First-principles data

r²SCAN+rVV10 run on a single W adatom at a B step (with a triangular microfacet) of Al(111) (remark: this method missed its lab check on barriers; the adatom is metastable, as it's lower once it enters or rearranges the surface; it may sink or react before it hops) finished: activation energy for adatom hopping on the upper terrace = 0.317 eV, downhill hopping barrier across the step, from the upper edge = 0.862 eV, ESB for a descending hop (descent transition state relative to terrace transition state) = 0.559 eV, step-edge exchange barrier for downward transport, referenced to the adatom at the upper edge = 0.081 eV, Ehrlich-Schwoebel (ES) barrier, exchange mechanism, as descent saddle minus terrace saddle = -0.222 eV
PBEsol run on a single Rh adatom at a close-packed step of Ag(100) (remark: the same calculation in r2SCAN+rVV10 missed its lab check on barriers; the adatom is metastable, as it's lower once it enters or rearranges the surface) finished: activation energy for adatom hopping on the upper terrace = 1.090 eV, Ea for hopping along the step foot = 0.609 eV, downhill hopping barrier across the step, from the upper edge = 1.520 eV, ESB for a descending hop (descent transition state relative to terrace transition state) = 0.436 eV, step-edge exchange barrier for downward transport, referenced to the adatom at the upper edge = 0.389 eV, Ehrlich-Schwoebel (ES) barrier, exchange mechanism, as descent saddle minus terrace saddle = -0.695 eV
r²SCAN+rVV10 run on a single Zr adatom at an A step (with a square microfacet) of Rh(111) (remark: this method missed its lab check on barriers; the slab's magnetism may be an artefact) finished: activation energy for adatom hopping on the upper terrace = 0.281 eV, Ea for hopping along the step foot = 0.370 eV, downhill hopping barrier across the step, from the upper edge = 0.811 eV, ESB for a descending hop (descent transition state relative to terrace transition state) = 0.909 eV, step-edge exchange barrier for downward transport, referenced to the adatom at the upper edge = 0.352 eV, Ehrlich-Schwoebel (ES) barrier, exchange mechanism, as descent saddle minus terrace saddle = 0.450 eV
RPBE run on Ni adatom at a close-packed Cu(100) step (remark: the same calculation in r2SCAN+rVV10 missed its lab check on barriers) finished: activation energy for adatom hopping on the upper terrace = 0.732 eV, Ea for hopping along the step foot = 0.422 eV, downhill hopping barrier across the step, from the upper edge = 1.051 eV, ESB for a descending hop (descent transition state relative to terrace transition state) = 0.331 eV, step-edge exchange barrier for downward transport, referenced to the adatom at the upper edge = 0.472 eV, Ehrlich-Schwoebel (ES) barrier, exchange mechanism, as descent saddle minus terrace saddle = -0.248 eV
RPBE run on one adsorbed molybdenum atom at a step with a triangular microfacet (B type) on the (0001) surface of zirconium (remark: the same calculation in r2SCAN+rVV10 missed its lab check on barriers; the adatom is metastable, as it's lower once it enters or rearranges the surface; it may sink or react before it hops; the program warned about an electronic state; the slab's magnetism may be an artefact) finished: activation energy for adatom hopping on the upper terrace = 0.195 eV, Ea for hopping along the step foot = 0.223 eV
RPBE run on one adsorbed antimony atom at a step with a triangular microfacet (B type) on the (0001) surface of zinc (remark: the same calculation in r2SCAN+rVV10 missed its lab check on barriers) finished: activation energy for adatom hopping on the upper terrace = 0.080 eV
RPBE run on a single Co adatom at a B step (with a triangular microfacet) of Ir(111) (remark: the same calculation in r2SCAN+rVV10 missed its lab check on barriers) finished: activation energy for adatom hopping on the upper terrace = 0.241 eV, Ea for hopping along the step foot = 0.428 eV, downhill hopping barrier across the step, from the upper edge = 0.294 eV, ESB for a descending hop (descent transition state relative to terrace transition state) = 0.078 eV, step-edge exchange barrier for downward transport, referenced to the adatom at the upper edge = 0.750 eV, Ehrlich-Schwoebel (ES) barrier, exchange mechanism, as descent saddle minus terrace saddle = 0.534 eV
PBEsol run on a single Fe adatom at a close-packed step of Ta(110) (remark: the same calculation in r2SCAN+rVV10 missed its lab check on barriers) finished: activation energy for adatom hopping on the upper terrace = 0.520 eV, Ea for hopping along the step foot = 0.496 eV, ESB for a descending hop (descent transition state relative to terrace transition state) = 0.893 eV, step-edge exchange barrier for downward transport, referenced to the adatom at the upper edge = 0.496 eV, Ehrlich-Schwoebel (ES) barrier, exchange mechanism, as descent saddle minus terrace saddle = -0.072 eV